Simulation summary

Compound; Symmetry; Case; Theory; Remark; Result
Ge2STe; Cm; -; HSE06@PBE; -; computed Eg (direct) 0.953 eV
TiNbSr2O6; P4/mmm; -; GGA-PBEsol; -; Debye temperature from elastic constants 621.6 K
VTi3O8; Cmmm; +2.4% equibiaxial strain in (001); GGA-PBE; doubtful; "density of states N(E) averaged over approximately EF ± 0.4 eV 0.287 states/eV per atom; spin polarization near the Fermi level 87.56 %"
NaRbCO3; P3m1; [0001] axis strained by -1.5%, remaining dimensions unchanged; PET-OMAD-S (machine-learned potential); -; "elastic strain energy 0.385 meV/atom; axial stress under uniaxial loading (tensile positive) -0.526 GPa"
KAgWCl6; F-43m; -; GGA-PBEsol; -; mean atomic volume 23.8 A^3/atom
cubic PbCsCl3; -; ε_biax = +1.6% in the (001) plane, all other strains zero; SevenNet-0 (machine-learned potential); -; "elastic strain energy 3.594 meV/atom; average in-plane stress (tensile positive) 0.880 GPa"
GaAlO3; R3c; +2% equibiaxial strain in (11-20); GGA-PBEsol; -; relative change in the (11-20) interplanar spacing -1.349 %
Pt4SSe5Te2; P3m1; -; GGA-PBE; doubtful: it includes the strain energy of another functional's geometry; E_form -0.31 eV per atom